[r²SCAN] Ca2ZnSi3 [Fmmm], (0 0 1) face, terminated by ZnSi over 2 Si: vacuum work function = 4.34 eV
[r²SCAN] BaAg2S2 [P-3m1], (10-11) face, terminated by Ag over S: height of occupied surface states above the valence-band maximum (VBM) = 0.18 eV, mean of the two principal surface stresses (tension positive) = 0.2 N/m
[r²SCAN] MgZrZn3 [Cmcm], (001) surface, ending in MgZrZn3 over MgZrZn3: mean of the two principal surface stresses (tension positive) = 1.9 N/m
[HSE06] hexagonal La2O3, Al_{La}-Va_{La} complex (remark: Al_La–v_La can rearrange into a lower defect): metastable trap level E_t − E_v (3-/2-) = 1.15 eV, metastable trap depth E_c − E_t (3-/2-) = 4.16 eV
[r2SCAN with HSE06 band edges] type-II clathrate Ge, Ge_{i} (remark: further charges may be stable): zero-phonon transition energy for hole capture by the q = 0 defect = 0.90 eV, reorganisation energy λ for hole capture by a centre of charge 0 = 0.76 eV
[RPA+ on r2SCAN's orbitals] AlN, interstitial As diffusion, wurtzite, charge state -1 (remark: this method missed its lab check): E_m (3D) = 1.66 eV
[r2SCAN with HSE06 band edges] CuSi2P3 [Cc], C on P's site, site 4a at 0.12 0.25 0.88, in the growth that favours it most: formation energy in the 0 charge state with the Fermi level at the valence band maximum = 1.85 eV, formation energy in the -1 charge state with the Fermi level at the valence band maximum = 1.89 eV
[r²SCAN] CaRh2B2 [Fddd], (0 0 1) face, terminated by Rh over CaB2: surface relaxation Δz of the outer Rh atoms (relative to the slab center, outward positive) = -0.20 Å